r2SCAN run on substitutional Mn on Si sites at the Σ11 (113)[1-10] symmetric tilt grain boundary of fluorite-type CoSi2, substituting for Si 2.4 Å from the boundary plane, one solute atom per 0.94 nm² (remark: not checked against measurements) finished: segregation energy from a substitutional site in bulk CoSi2 (negative if bound) = -0.51 eV
r2SCAN run on Si substituting for Co at the coincidence interface of Si-terminated CoSi2(111) with N-terminated WC-type TaN(0001), substituting on the most open Co site, one antisite atom per 0.86 nm², matched at 7:12 surface cells, rotated by 10.9°, TaN strained by -2.2% and -2.2% (remark: not checked against measurements; an idealized interface, with no sites tried inside the TaN; a lower structure may exist; the clean interface may be only metastable) finished: segregation energy from a substitutional site in bulk CoSi2 (negative if bound) = 0.38 eV
r2SCAN run on Al substituting for Co at the coincidence interface of Si-terminated CoSi2(111) with Ti(0001), substituting on the most open Co site, one solute atom per 0.86 nm², matched at 7:12 surface cells, rotated by 10.9°, Ti strained by -2.2% and -2.2% (remark: not checked against measurements; an idealized interface, with no sites tried inside the Ti; the partner has distorted; the host has moments that may be an artifact; the interface was relaxed in a higher electronic state) finished: segregation energy from a substitutional site in bulk CoSi2 (negative if bound) = -0.46 eV
r2SCAN run on substitution of Si by W at the coincidence interface formed by the Si-terminated (111) surface of CoSi2 and the (0001) surface of β-Si3N4, one solute atom per 0.49 nm², matched at 4:1 surface cells, rotated by 0°, Si3N4 strained by -1.2% and -1.2% (remark: not checked against measurements; an idealized interface, with no sites tried inside the Si3N4) finished: segregation energy from a substitutional site in bulk CoSi2 (negative if bound) (most stable site) = -0.13 eV